DFT results

Task: estimate the r2SCAN result for Pb solute at the Σ5(210)[001] STGB in bcc Mo (area per solute atom of 0.89 nm²) (remark: not checked against measurements).
Answer: free-surface segregation energy from a substitutional site in bulk Mo (negative if bound) (solute at its most stable site on either fracture surface) -4.25 eV

Task: estimate the r2SCAN result for Co at the Mo(110)/TiN(001) coincidence interface (1 solute per 0.84 nm², 12:10 surface unit cell match, twist angle 26.2°, TiN strain -1.9% and -4.1%) (remark: not checked against measurements; an idealized interface, with no sites tried inside the TiN; the fracture surfaces are metastable).
Answer: free-surface segregation energy from a substitutional site in bulk Mo (negative if bound) (solute on the TiN fracture surface) 1.99 eV